Calculated properties

| Formula | Space group | Case | Functional | Result |
|---|---|---|---|---|
| ilmenite-type SnTiO3 | R-3, No. 148 | 2D sheet, 2 layers | rVV10 | E_vac − E_VBM 4.89 eV |
| CsPbI3 | Cmcm, No. 63 | neutral Pb vacancy (VPb), 30-atom cell, from the pure elements | PBEsol | defect formation enthalpy ΔH_f 3.39 eV |
| HfSb | P213 | Zr substituting for Hf, 1 in 16 | HSE06 | density of states within about 0.4 eV of the Fermi energy 0.344 states/eV per atom |
| φ-AgIn2 | I4/mcm, No. 140 | Sc substitutional on Ag (ScAg), 1 in 8 | HSE06 | density of states within about 0.4 eV of the Fermi energy 0.385 states/eV per atom |